| Formula | Space group | Theory | Result |
|---|---|---|---|
| C8H8INO4S | P-1 | r2SCAN+rVV10 shifted to the HSE06 gap | refractive index at 589 nm (at 39° from c) 1.60; refractive index at 589 nm (at 50° from b) 1.86; refractive index at 589 nm (at 44° from b) 2.02 |
| CsFe(SeO3)(SeO4) | R32 | r2SCAN+U shifted to the HSE06 gap | refractive index at 589 nm (across c) 1.88; refractive index at 589 nm (along c) 1.75 |
| BaHgF6 | R-3m | r2SCAN shifted to the HSE06 gap | refractive index at 589 nm (across c) 2.34; refractive index at 589 nm (along c) 2.97 |
| Bi4O4Se3 | Amm2 | r2SCAN shifted to the HSE06 gap | refractive index at 589 nm (along a) 4.74; refractive index at 589 nm (along b) 3.77; refractive index at 589 nm (along c) 3.30 |
| melilite-type Er2Be2GeO7 | - | r2SCAN shifted to the HSE06 gap | refractive index at 589 nm (across c) 1.86; refractive index at 589 nm (along c) 1.83 |
| KTlAl2Cl8 | R-3 | r2SCAN shifted to the HSE06 gap+SOC | refractive index at 589 nm (across c) 1.71; refractive index at 589 nm (along c) 1.72 |
| RbTbGeBr6 | P312 | r2SCAN+rVV10 shifted to the HSE06 gap | refractive index at 589 nm (across c) 2.01; refractive index at 589 nm (along c) 1.95 |
| C20H13IO2S | P-1 | r2SCAN+rVV10 shifted to the HSE06 gap | refractive index at 589 nm (at 32° from a) 1.78; refractive index at 589 nm (at 19° from c) 2.00; refractive index at 589 nm (at 48° from b) 2.17 |
| TlV5Se8 | Cm | r2SCAN shifted to the HSE06 gap | refractive index at 589 nm (along c) 2.96; refractive index at 589 nm (along b) 3.33; refractive index at 589 nm (perpendicular to the bc plane) 3.44 |
| RbGdBeSe3 | Cmcm | r2SCAN+rVV10 shifted to the HSE06 gap | refractive index at 589 nm (along a) 2.45; refractive index at 589 nm (along b) 2.28; refractive index at 589 nm (along c) 2.44 |
| BaLaS2F | P4/nmm | r2SCAN+rVV10 shifted to the HSE06 gap | refractive index at 589 nm (across c) 2.23; refractive index at 589 nm (along c) 2.37 |
| YInGa2Br6 | R3 | r2SCAN+rVV10 shifted to the HSE06 gap | refractive index at 589 nm (across c) 2.24; refractive index at 589 nm (along c) 2.19 |